First-principles data

crystal	space group	case	method	result	expt.
Ca3Ag2Zn	P2/m	-	r2SCAN	unit-cell parameter a 5.193 Å; lattice parameter b 3.641 Å; c-axis length 8.284 Å; theoretical density 4.476 g/cm³; mean nearest-neighbor separation 3.170 Å; average bond length from Ca to its 8 closest atoms 3.183 Å	-
RbKAu<sub>2</sub>SeS	Amm2	-	r2SCAN	unit-cell parameter a 6.720 Å; lattice parameter b 6.613 Å; c-axis length 8.200 Å; theoretical density 5.738 g/cm³; mean nearest-neighbor separation 2.685 Å; smallest first-neighbour distance of sulfur 2.319 Å	-
tin carbide Sn<sub>7</sub>C	Pmm2	+1.5% uniaxial deformation along [001]	r2SCAN	unit-cell parameter a 4.321 Å; lattice parameter b 8.762 Å; c-axis length 6.285 Å; theoretical density 5.882 g/cm³; mean nearest-neighbor separation 2.533 Å; smallest first-neighbour distance of carbon 2.236 Å	-
Ga<sub>3</sub>PSb<sub>2</sub>	P3m1	-	r2SCAN	unit-cell parameter a 4.183 Å; c-axis length 10.26 Å; theoretical density 5.168 g/cm³; mean nearest-neighbor separation 2.504 Å	-
face-centered cubic Pd	-	+1.6% uniaxial deformation along [111]	r2SCAN	unit-cell parameter a 3.916 Å; theoretical density 11.78 g/cm³; mean nearest-neighbor separation 2.749 Å; smallest first-neighbour distance of palladium 2.749 Å; longest Pd–X distance (X = first-shell neighbor) 2.788 Å; ⟨ε<sub>⊥</sub>⟩ -0.529 %	unstrained Pd (cubic, Fm-3m): density 12.02 g/cm³ (293 K); unstrained Pd (fcc, Fm-3m): a = 3.89 Å (298 K)
BaZn<sub>2</sub>GeSi	I4mm	-	PBEsol	unit-cell parameter a 4.471 Å; c-axis length 10.14 Å; theoretical density 6.038 g/cm³; mean nearest-neighbor separation 2.691 Å	-
alpha-Sn	Fd-3m	-	r2SCAN	unit-cell parameter a 6.568 Å; theoretical density 5.565 g/cm³; mean nearest-neighbor separation 2.844 Å; smallest first-neighbour distance of tin 2.844 Å; longest Sn–X distance (X = first-shell neighbor) 2.844 Å	a = 6.49 Å (α (grey, cubic)), density 5.76 g/cm³ (grey, 298 K)
barium ruthenium nitride Ba<sub>2</sub>RuN<sub>2</sub>	I4/mmm	-	r2SCAN	unit-cell parameter a 4.165 Å; c-axis length 13.07 Å; theoretical density 5.913 g/cm³; mean nearest-neighbor separation 2.251 Å	-
HfMnAu<sub>4</sub> intermetallic	C2/m	-	r2SCAN	unit-cell parameter a 9.350 Å; lattice parameter b 3.519 Å; c-axis length 6.932 Å; theoretical density 15.97 g/cm³; mean nearest-neighbor separation 2.835 Å; cell angle beta (conventional cell) 111.4 °	-
scandium gallium nitride Sc<sub>3</sub>GaN<sub>4</sub>	I4/mmm	pressure: 2.5 GPa	r2SCAN	unit-cell parameter a 4.453 Å; c-axis length 8.812 Å; theoretical density 4.953 g/cm³; mean nearest-neighbor separation 2.194 Å; smallest first-neighbour distance of nitrogen 2.172 Å; longest N–X distance (X = first-shell neighbor) 2.234 Å	-
ZrPt<sub>2</sub>SSe<sub>5</sub>	P3m1	+0.75% uniaxial deformation along [0001]	r2SCAN+D3(BJ)	unit-cell parameter a 3.704 Å; c-axis length 16.67 Å; theoretical density 7.615 g/cm³; mean nearest-neighbor separation 2.545 Å; smallest first-neighbour distance of sulfur 2.435 Å; longest S–X distance (X = first-shell neighbor) 2.435 Å	-
yttrium scandium indium nitride Y<sub>2</sub>ScInN<sub>4</sub>	Cmmm	(001) plane strained biaxially by -1.2%	r2SCAN	unit-cell parameter a 6.614 Å; lattice parameter b 9.407 Å; c-axis length 3.391 Å; theoretical density 6.195 g/cm³; mean nearest-neighbor separation 2.317 Å; smallest first-neighbour distance of nitrogen 2.253 Å	-
Ba4Hf3PbO12	P4/mmm	-	r2SCAN	unit-cell parameter a 4.203 Å; c-axis length 16.81 Å; theoretical density 8.300 g/cm³; mean nearest-neighbor separation 2.264 Å	-
gold tantalum telluride Au<sub>3</sub>TaTe<sub>4</sub>	P-43m	-	r2SCAN	unit-cell parameter a 6.284 Å; theoretical density 8.579 g/cm³; mean nearest-neighbor separation 2.716 Å	-
HfTiO4	P-421m	-	r2SCAN	unit-cell parameter a 4.717 Å; c-axis length 6.183 Å; theoretical density 7.008 g/cm³; mean nearest-neighbor separation 1.975 Å	HfTiO4 (Pbcn): density 7.21 g/cm³
tungsten molybdenum sulfide W<sub>2</sub>MoS<sub>6</sub>	Cm	(001) plane strained biaxially by +2.4%	r2SCAN+D3(BJ)	unit-cell parameter a 12.79 Å; lattice parameter b 3.247 Å; c-axis length 9.604 Å; theoretical density 6.484 g/cm³; mean nearest-neighbor separation 2.396 Å; smallest first-neighbour distance of sulfur 2.388 Å	-